RbCdScN$_2$ (P$\bar{4}$m2, tetragonal) by MACE-MPA-0 (machine-learned potential) => shear modulus (Hill average) 15.44 GPa, Young's modulus (Hill average) 41.32 GPa, elastic constant C11 95.41 GPa, elastic constant C12 66.90 GPa, elastic constant C13 7.91 GPa, elastic constant C33 61.26 GPa
ordered Sc$_{0.5}$Al$_{0.5}$N (P4/mmm, tetragonal) by rSCAN => shear modulus (Hill average) 185.0 GPa, Young's modulus (Hill average) 439.1 GPa, elastic constant C11 506.3 GPa, elastic constant C12 55.14 GPa, elastic constant C13 141.0 GPa
lonsdaleite (C) (P63/mmc), +2% biaxial strain in the (0001) plane, other dimensions held by PBEsol => hole mass (harmonic mean over directions) 0.454 m_e, mean in-plane stress, positive in tension 24.24 GPa; vs expt.: unstrained C (diamond, Fd-3m): hole mass = 0.75 m_e (298 K)
TaNbN (P4/nmm, tetragonal) by LDA (remark: doubtful: it includes the strain energy of another functional's geometry) => formation energy -1.00 eV per atom
V$_6$PtSi (Pm$\bar{3}$, cubic) by PET-OMat-S (machine-learned potential) => formation energy -0.46 eV per atom
ordered Mg$_{0.5}$Zn$_{0.5}$Se (P3m1, trigonal) by PBEsol => hole mass (harmonic mean over directions) 0.334 m_e, shear modulus (Hill average) 19.17 GPa, Young's modulus (Hill average) 51.54 GPa, elastic constant C11 82.40 GPa, elastic constant C12 43.36 GPa
InB$_2$N$_3$ (Amm2, orthorhombic) by rev-vdW-DF2 (remark: doubtful: the gap is so narrow that the bands may be inverted) => hole mass (harmonic mean over directions) 0.582 m_e
TaS2, sheet by LDA => density of states within about 0.2 eV of the Fermi level 0.728 states/eV per atom
IrCu$_2$ (P$\bar{3}$m1, trigonal), (0001) plane strained biaxially by -4.5%, remaining dimensions unchanged by PBEsol (remark: doubtful) => mean Fermi velocity 5.547 10⁵ m/s, mean in-plane stress, positive in tension -37.15 GPa
CsCl-type LaHg (Pm-3m) by PBEsol (remark: without LO-TO splitting) => highest zone-center phonon 80 cm⁻¹
MnPtNi$_2$ (Pmm2, orthorhombic) by PBEsol => magnetic moment 1.20 μB per atom
BaSrHfSnO6 (F-43m) by PBE => calculated band gap 3.77 eV
Sc2O3 (R-3c) by HSE03 => calculated band gap 5.89 eV; vs expt.: Sc2O3 (Ia-3): band gap = 6.0 eV (approximate)
tetragonal barium peroxide (I4/mmm, tetragonal), strained +1.8% in shear between [001] and [100] by PBE0@PBE => calculated smallest direct gap 4.745 eV
rock-salt ZnTe (Fm-3m) by PBE => bulk modulus 55 GPa; vs expt.: ZnTe (zincblende, F-43m): bulk modulus = 51 GPa
ordered W$_{0.5}$Mo$_{0.5}$N (P3m1, trigonal), uniaxially strained by +1.5% along [0001] by PBE => volume 11.9 Å³ per atom